DFT results

* PdRuLa2C (P4/mmm): DFT (r2SCAN) mean La Bader volume 21.9 Å³, mean Ru Bader volume 23.1 Å³, mean Pd Bader volume 29.3 Å³, mean C Bader volume 12.3 Å³
* Ga2Pt4Y3 (C2/m): DFT (r2SCAN) mean Y Bader volume 14.7 Å³, mean Pt Bader volume 26.1 Å³, mean Ga Bader volume 15.3 Å³
* HfSnSb (P4/nmm): DFT (r2SCAN) mean Hf Bader volume 16.1 Å³, mean Sn Bader volume 24.5 Å³, mean Sb Bader volume 30.1 Å³
* scheelite-type ZnCaF4: DFT (r2SCAN) mean Ca Bader volume 11.1 Å³, mean Zn Bader volume 9.6 Å³, mean F Bader volume 13.8 Å³
* SrLa3Mg4 (Pmmm): DFT (r2SCAN) mean Sr Bader volume 24.0 Å³, mean La Bader volume 33.8 Å³, mean Mg Bader volume 34.1 Å³
* C11H13ClN2O5S (P-1): r2SCAN+rVV10 mean C Bader volume 9.1 Å³, mean H Bader volume 6.1 Å³, mean O Bader volume 16.3 Å³, mean N Bader volume 9.0 Å³, mean S Bader volume 5.5 Å³, mean Cl Bader volume 29.1 Å³
* Pt4CuAl3 (I4/mmm): DFT (r2SCAN) mean Pt Bader volume 21.6 Å³, mean Cu Bader volume 10.9 Å³, mean Al Bader volume 5.0 Å³
* Y2Ge2O7 (P-1): DFT (r2SCAN) mean Y Bader volume 12.5 Å³, mean Ge Bader volume 7.8 Å³, mean O Bader volume 14.4 Å³